{"compound": "Al5 As1 N3 P1", "space_group": "Imm2, #44", "system": "biaxially strained by -1% in the (010) plane", "method": "HSE06", "computed electronic band gap [eV]": 0.46}
{"compound": "As2 Ni4 P2 Pd1 Rh3", "space_group": "Fmm2, #42", "method": "HSE06", "average DOS within approximately ±0.4 eV of the Fermi level [states/eV per atom]": 0.241}
{"compound": "Br6 Rb3 Sb1", "space_group": "Fm3̄m, #225", "system": "under an applied pressure of 6 GPa", "method": "PBEsol", "volume per atom [Å^3/atom]": 33.4}
{"compound": "ScNbO4", "space_group": "Cmmm", "method": "LDA", "volume per atom [Å^3/atom]": 11.5}
{"compound": "LiOsBr6", "space_group": "R-3m", "system": "at 1 GPa", "method": "GAM", "volume per atom [Å^3/atom]": 34.0}
{"compound": "Nb2 Pd1 Te4", "space_group": "C2/m, #12", "method": "LDA", "volume per atom [Å^3/atom]": 22.9}
{"compound": "Ag2 Cl6 Lu1 Na1", "space_group": "R3, #146", "system": "under an applied pressure of 6 GPa", "method": "HSE06", "volume per atom [Å^3/atom]": 22.1}
{"compound": "Cu6 Ni1 Zn1", "space_group": "P4/mmm, #123", "system": "biaxially strained by -1.5% in the (001) plane", "method": "r2SCAN", "length of lattice vector a [Å]": 5.009, "length of lattice vector c [Å]": 3.647, "calculated density [g/cc]": 9.170, "average nearest-neighbour interatomic distance [Å]": 2.488, "smallest first-neighbour distance of nickel [Å]": 2.504, "longest Ni bond length in the first coordination shell [Å]": 2.526}
{"compound": "Hf1 S8 Sn1 Ti2", "space_group": "P3m1, #156", "method": "r2SCAN+D3(BJ)", "volume per atom [Å^3/atom]": 21.2}
{"compound": "CdSe", "space_group": "I-43m", "method": "HSE06", "computed electronic band gap [eV]": 1.97, "experimental value": "CdSe (phase not stated): band gap 1.7 eV (n-type electrode)"}
{"compound": "In3AlN2As2", "space_group": "Pmm2", "method": "r2SCAN", "volume per atom [Å^3/atom]": 19.7}
{"compound": "Ge1 Hf1", "space_group": "Pnma, #62", "system": "at the lattice parameters of HfSi", "method": "r2SCAN", "elastic Debye temperature θD [K]": 357.7}